Computed values

- amorphous SnO2: r²SCAN (remark: a learned potential made the glass; not checked against measurements) mean Sn-O bond length 2.082 Å, mean coordination number of Sn 5.79, mean coordination number of O 2.90